{"compound": "ScAg₅As", "space_group": "P4/mmm", "system": "+2% biaxial strain in the (001) plane, other dimensions held", "method": "HSE06", "calculated Eg [eV]": 0.0}
{"compound": "V₂CoIrSi₂", "space_group": "P-4m2", "method": "LAK", "calculated Eg [eV]": 0.6}